Within r2SCAN+SOC, AgScSiSe4 (I-4) is found to have a hole mass (harmonic mean over directions) of 1.740 m_e. barium silver arsenide (Ba2AgAs) (R-3m) was studied in DFT-r2SCAN, where its hole mass (harmonic mean over directions) equals 1.574 m_e. Within DFT-r2SCAN, SrCaNCl (R3m) (remark: doubtful) is found to have a hole mass (harmonic mean over directions) of 2.817 m_e. Al3PAs2 (Cmc21) was studied in DFT-PBEsol, where its hole mass (harmonic mean over directions) equals 0.346 m_e, its shear modulus (Hill average) equals 40.00 GPa, its Young's modulus (Hill average) equals 102.3 GPa, its Poisson's ratio (Hill average) equals 0.279 and its Vickers hardness (empirical estimate) equals 6.040 GPa. rubidium sodium selenide (RbNaSe) (P4/nmm) was studied in GAM (remark: doubtful), where its hole mass (harmonic mean over directions) equals 1.313 m_e. GaGeP (P3m1) was studied in DFT-PBEsol, where its hole mass (harmonic mean over directions) equals 0.126 m_e, its shear modulus (Hill average) equals 51.50 GPa, its Young's modulus (Hill average) equals 126.5 GPa, its elastic constant C11 equals 153.7 GPa and its elastic constant C12 equals 43.49 GPa. ordered Ga0.2Al0.8As0.8Sb0.2 (Imm2) was studied in DFT (LDA), where its hole mass (harmonic mean over directions) equals 0.188 m_e. BaLaZnNbO6 (P1) was studied in DFT-HSE06 (remark: doubtful), where its hole mass (harmonic mean over directions) equals 0.974 m_e. Within HLE17, strontium zinc oxide (Sr2ZnO3) (Imm2) (remark: doubtful) is found to have a hole mass (harmonic mean over directions) of 4.967 m_e. Within DFT (LDA), YNaOS (R-3m) is found to have a hole mass (harmonic mean over directions) of 2.219 m_e. Within DFT (LDA), ordered GeS1.5Se0.5 (Cm) is found to have a hole mass (harmonic mean over directions) of 1.333 m_e. Au2CdSiSeTe3 (Cm) was studied in r2SCAN+rVV10+SOC, where its hole mass (harmonic mean over directions) equals 0.143 m_e. CsRbSn2O3 (C2) was studied in DFT (LDA), where its hole mass (harmonic mean over directions) equals 0.297 m_e. V4Rh4Ga2BiSb (I-4) was studied in DFT-r2SCAN (remark: doubtful), where its hole mass (harmonic mean over directions) equals 0.805 m_e. Within r2SCAN+rVV10, BaPbBiTaO6 (Cm) is found to have a hole mass (harmonic mean over directions) of 0.501 m_e. Within DFT-PBEsol, K2AgOI (P4/mmm) (remark: doubtful) is found to have a hole mass (harmonic mean over directions) of 1.503 m_e. Within DFT-r2SCAN, KRbRuSe2Cl4 (I-4m2) is found to have a hole mass (harmonic mean over directions) of 0.629 m_e. Within DFT (LDA), copper mercury aluminum telluride (CuHg2AlTe4) (I-42m) is found to have a hole mass (harmonic mean over directions) of 0.077 m_e, a shear modulus (Hill average) of 19.14 GPa, a Young's modulus (Hill average) of 52.01 GPa, an elastic constant C11 of 78.75 GPa and an elastic constant C12 of 53.65 GPa. Within DFT-PBEsol, CaCdZnTe2Se (C2) is found to have a hole mass (harmonic mean over directions) of 0.999 m_e. Within r2SCAN+SOC, ordered Mg0.25Cd0.75S0.5Se0.5 (R3m) is found to have a hole mass (harmonic mean over directions) of 0.509 m_e. Within DFT-r2SCAN, barium tin tetrafluoride (BaSnF4) (P4/mmm) is found to have a hole mass (harmonic mean over directions) of 1.804 m_e. Within AM05, ordered Cd0.2Mg0.4Zn0.4S0.2Te0.8 (Cm) is found to have a hole mass (harmonic mean over directions) of 0.298 m_e. ordered MgSn0.5Si0.5P2 (I-4) was studied in DFT (LDA), where its hole mass (harmonic mean over directions) equals 0.443 m_e, its shear modulus (Hill average) equals 30.06 GPa, its Young's modulus (Hill average) equals 79.02 GPa, its highest zone-centre vibration of the computed cell equals 467.4 cm⁻¹, its energy of mixing from MgSiP2 and MgSnP2 in the I-42d structure equals 3.320 meV/atom and its Poisson's ratio (Hill average) equals 0.314. magnesium gallium tin nitride (MgGa2SnN4) (Pmm2) was studied in r2SCAN+D3(BJ) (remark: doubtful), where its hole mass (harmonic mean over directions) equals 1.211 m_e. silver hafnium bromide (Ag2HfBr6) (P-31m) was studied in r2SCAN+D3(BJ) (remark: doubtful), where its hole mass (harmonic mean over directions) equals 1.365 m_e. scandium lutetium tantalum oxide (ScLu2TaO7) (Cmcm) was studied in DFT-HSE06, where its hole mass (harmonic mean over directions) equals 1.568 m_e. Within r2SCAN+D3(BJ), ordered Sr2.5Ca0.5Ga2As4 (C2) is found to have a hole mass (harmonic mean over directions) of 0.266 m_e and an energy of mixing from Ca3Ga2As4 and Sr3Ga2As4 in the C2/c structure of -7.716 meV/atom. Within r2SCAN+D4, BeCd3TeS3 (R3m) (remark: doubtful) is found to have a hole mass (harmonic mean over directions) of 0.494 m_e. Within DFT-r2SCAN, ordered In0.25Ga0.625Al0.125P (P3m1) is found to have a hole mass (harmonic mean over directions) of 0.362 m_e. Within DFT-r2SCAN, mercury zinc indium oxide (HgZn2In2O6) (R3m) (remark: doubtful: the gap is so narrow that the bands may be inverted) is found to have a hole mass (harmonic mean over directions) of 0.732 m_e. Sr2ScTaO6 (R-3) was studied in N12, where its hole mass (harmonic mean over directions) equals 3.381 m_e. ordered Si0.25Ge0.75N (Pm) was studied in DFT-HSE06, where its hole mass (harmonic mean over directions) equals 0.325 m_e and its energy of mixing from SiN and GeN in the Pnnm structure equals 3.680 meV/atom.